Calculated properties

With Boltzmann equation in r²SCAN+U, we obtain for calcite-type FeBO3 (space group R-3c) (temperature: 300) a mean width of the phonons, as a share of their frequency, at 300 K by the Boltzmann equation in r2SCAN+U of 1.01 % and a share of the lattice thermal conductivity that is tunnelling between modes at 300 K by the Boltzmann equation in r2SCAN+U of 1.86 %. With r²SCAN+U, we obtain for Mn₂TiO₆ (space group No. 162) (temperature: 300) (remark: without scattering by spins) a lattice thermal conductivity in its best direction at 300 K by the Boltzmann equation in r2SCAN+U of 16.91 W/(m K), a mean lattice thermal conductivity with one isotope of each element at 300 K by the Boltzmann equation in r2SCAN+U of 16.18 W/(m K), a lattice thermal conductivity along a at 300 K by the Boltzmann equation in r2SCAN+U of 16.91 W/(m K), a lattice thermal conductivity along b at 300 K by the Boltzmann equation in r2SCAN+U of 16.91 W/(m K) and a lattice thermal conductivity along c at 300 K by the Boltzmann equation in r2SCAN+U of 14.44 W/(m K). With HSE06, on the structure from r²SCAN, of the electrons alone, at long wavelengths, we obtain for Ba₄NiO₅ (space group No. 129) a refractive index of 1.966 and a birefringence of 0.002. Calculations on a (011̄2)-oriented surface of Sc₅O₄ (space group No. 164) with r²SCAN yield a work function of 2.73 eV.